1. cubic Mg1 O1 (space group #225), Ti interstitial (Ti$_{i}$): DD-RSH-CAM (remark: a lower state may be missing; the guest may have taken a host atom's site; a further charge may be stable; this method missed its lab check) highest stable defect charge state 4 e